| formula | space group | functional | RPA correction to the DFT formation energy [eV atom⁻¹] |
|---|---|---|---|
| InTi3C2 MAX phase | - | derived from r2SCAN and from the RPA on formation and cohesion (on r2SCAN's orbitals) | 0.067 |
| NiNa2Se2 | Cmc21, no. 36 | derived from r2SCAN and from the RPA on formation and cohesion (on r2SCAN's orbitals) | -0.02 |